First-principles data

bare (001) surface of C54-TiSi₂, surface Ti atom (bonded to 8 Si, and to I of the adsorbate; level with the adsorbate-free surface's top heavy atom; one of 2 alike) beside intact adsorbed SiH2I2, coverage 0.64 × 10¹⁴ cm⁻²
functional: r2SCAN+rVV10
remark: the thin slab distorts; the surface is metastable, as it has a lower form; at best metastable, as a reacted form is lower
shortest Ti–Si bond length: 2.55 Å
longest Ti–Si bond: 2.88 Å
Ti–I(ads) bond length: 2.91 Å